Calculated properties

When the reaction Ru(EtCp)2 → C14H17Ru* + H* (by C-H scission; Ru(EtCp)2 = bis(ethylcyclopentadienyl)ruthenium) at a full inhibitor layer of butanethiol (bound by BuSH → C4H9S* + ½ H2; 5.7 per nm²) on clean Ru(0001) (1.57 nm² cell) is calculated with optB88-vdW//r²SCAN+rVV10 (remark: not checked against measurements; a structure isn't fully relaxed; from a constrained structure, not a true saddle), the transition-state energy relative to the separated reactants is 4.60 eV, the Ea from the adsorbed state is 5.35 eV and the change in transition-state energy due to the inhibitor (inhibited − uninhibited, most favorable site on each) is 6.28 eV.
We ran DFT-LDA on the Ruddlesden-Popper phase Sr₂TiO₄ ((001) film at +2% biaxial strain, space group I4/mmm, the ideal Ruddlesden-Popper cell's axes a ≤ b) (remark: the same calculation in PBEsol on the r2SCAN+rVV10 structure missed its lab check) and found that its clamped-ion permittivity ε∞,a is 5.08, its relative permittivity at optical frequencies for E ∥ b is 5.08 and its high-frequency dielectric constant along c is 4.87.
We ran rev-vdW-DF2//r²SCAN+rVV10 on the reaction [C4H7O2]* + HfCl4 → Cl* + [C4H7O2]HfCl3 at a full inhibitor layer of butanoic acid (bound by nPrCOOH + OH* → C4H7O2* + H2O; 3.4 per nm²) on amorphous SiO₂ with 4.1 OH/nm² (1.45 nm² cell) (remark: not checked against measurements; one patch of a glass that a learned potential made; the slab has a lower form) and found that its ΔEr for forming the adsorbed products from the non-interacting reactants is -1.05 eV.
When the loss of the N(CH₃)₂ ligand from Ta(N(CH₃)₂)* to give Ta* + N(CH₃)₂* on the Al termination of Al₃Ta(110) is calculated with r²SCAN+rVV10//rev-vdW-DF2 (remark: this method puts whole depositions too far uphill), the ΔE_rxn (species adsorbed separately) is 0.59 eV.
We ran r²SCAN ΔSCF on a Ga atom (neighbours O at 1.80, 1.83 and 1.90 Å; H at 1.64 Å; nearest metal Zn at 3.07 Å; 1.64 Å from the defect) at an O vacancy holding two H (charge +2; as one H on metal and a hydroxyl; the missing O was bonded to 2 Ga and 1 Zn; nearest metals Ga at 1.8 Å, Zn at 1.9 Å, Ga at 2.4 Å, In at 2.8 Å and Zn at 3.6 Å) in amorphous InGaZnO4 (cooled at 270 K/ps) (remark: not checked against measurements; a learned potential made the glass; includes a lasting rearrangement of the glass; without the cell's charged background, about 0.2 eV higher per unit of positive charge) and found that its gallium 2p core-level binding energy minus its mean value in the film without defects is 0.31 eV.
We ran PBEsol (partly with r²SCAN force constants) + T-matrix and Boltzmann transport on a N-for-Ge substitution in zinc-blende GeSi in F-43m (ordered model, neutral, 1 unpaired electron, N relaxed off the site, 1e20 defects/cm³) (remark: the same calculation in r2SCAN missed its lab check; leaves out scattering by the defect's spin or reorientation; from a small supercell, whose images affect the defect strongly; the real, disordered material conducts heat much less well) and found that its relative decrease in lattice thermal conductivity κL at 300 K is 64 % and its Δ(1/κ) at 300 K is 17 m K/kW.
When the reaction Ru(EtCp)2 → C14H17Ru* + H* (by C-H scission; Ru(EtCp)2 = bis(ethylcyclopentadienyl)ruthenium) at a full inhibitor layer of (dimethylamino)trimethylsilane (bound by SiMe3(NMe2) → SiC5H14N* + ½ H2; 2.0 per nm²), less one molecule per cell, on clean Mo(110) (1.54 nm² cell, gas at 10 Pa) is calculated with transition-state theory on optB88-vdW//r²SCAN+rVV10 (remark: not checked against measurements; an unconfirmed saddle; with estimated vibrations), the Ea(from adsorbed state, 250 °C) in the Arrhenius rate law is 0.32 eV, the base-10 logarithm of the unimolecular rate constant from the adsorbed state in s⁻¹ at 250 °C is 10.0, the log10 of the back-reaction rate constant in s⁻¹ at 250 °C is 10.8 and the log10 of the fraction of impinging molecules that react at 250 °C is 0.0.
We ran r2SCAN meta-GGA on diffusion of the Si self-interstitial along the Σ3 (111)[1-10] symmetric tilt grain boundary in fluorite NiSi2 (remark: not checked against measurements) and found that its migration barrier along [1-10] is 1.05 eV and its migration barrier along [11-2] is 1.05 eV.
When SiCHCH₂ adsorbed on the Al-terminated θ-CuAl₂(001) surface is calculated with optB88-vdW//rev-vdW-DF2 (remark: the same calculation in rev-vdW-DF2 missed its lab check), the formation energy taking CH₄(g), SiH₄(g) and H₂(g) as reference states is 1.72 eV.
When the (100) surface of Cu (Fm-3m) is measured, the work function is 4.5 eV (single crystal, (100) face). When the (100) copper surface in Fm-3m (unreconstructed) is calculated with DFT (PBEsol) (remark: not checked against measurements), the workfunction is 4.64 eV.
We ran DFT (PBEsol) on an O interstitial in fcc metallic rhodium (in the lowest form on its migration path) (remark: this method missed its lab check) and found that its Ω_rel is 11.4 Å^3.
We ran HSE06 hybrid DFT on MnP-type PdSi in Pnma (remark: not checked against measurements) and found that its ballistic conductance per unit area across the (111) plane is 0.556 ×10¹⁵ S/m² and its orientation-averaged ballistic conductance per unit area is 0.547 ×10¹⁵ S/m².